First-principles data

With r²SCAN, we obtain for a (001)-oriented surface of calcium tin telluride (Ca<sub>3</sub>SnTe<sub>4</sub>) (space group P4/mmm) a surface energy of 0.28 J/m2. With r²SCAN, we obtain for a (001)-oriented surface of C5A3 (pentacalcium trialuminate) (remark: may be polar) a surface energy of 1.46 J/m2. With r²SCAN, we obtain for the (21-32) surface of BaAg3Cd2 (space group P6/mmm) a surface energy of 0.70 J/m2. With r²SCAN, we obtain for the (130) surface of TbNiGa4 (space group Cmcm) (no spin) a surface energy of 1.21 J/m2. Calculations on the (0001) surface of Ti3Co4Zn (space group R-3m) with r²SCAN yield a surface energy of 2.46 J/m2. Calculations on a (01-12)-oriented surface of gallium sulfide (Ga<sub>3</sub>S) (space group R-3m) with r2SCAN+rVV10 yield a surface energy of 0.30 J/m2. With r²SCAN, we obtain for a (11-22)-oriented surface of SrPdAu<sub>4</sub> intermetallic (space group P-6m2) a surface energy of 1.05 J/m2. Calculations on the (010) surface of CsBaNbS4 (space group P21/m) with r²SCAN yield a surface energy of 0.20 J/m2. Calculations on a (100)-oriented surface of lanthanum magnesium nitride (La<sub>3</sub>MgN) (space group Pm-3m) with r²SCAN yield a surface energy of 0.74 J/m2. With r²SCAN, we obtain for the (113) surface of Ti6CN2 (space group P42/mnm) a surface energy of 2.62 J/m2. Calculations on a (110)-oriented surface of YZr<sub>3</sub>Ir<sub>2</sub> intermetallic (space group Fd-3m) with r²SCAN yield a surface energy of 1.53 J/m2. With r²SCAN, we obtain for a (31-1)-oriented surface of zirconium aluminum sulfide (Zr<sub>4</sub>Al<sub>2</sub>S) (space group C2/m) a surface energy of 1.46 J/m2. Calculations on a (12-32)-oriented surface of lanthanum terbium oxide (La<sub>3</sub>TbO<sub>6</sub>) (space group R-3) with r²SCAN yield a surface energy of 1.08 J/m2. Calculations on the (211) surface of NaAgGa6 (space group P4/mmm) with r²SCAN yield a surface energy of 0.72 J/m2. Calculations on a (010)-oriented surface of Mo<sub>2</sub>SiO<sub>8</sub> (space group P2/c) with r²SCAN yield a surface energy of 0.22 J/m2. With r2SCAN+rVV10, we obtain for a (10-11)-oriented surface of strontium magnesium arsenide (SrMg<sub>2</sub>As<sub>2</sub>) (space group P-3m1) a surface energy of 0.67 J/m2.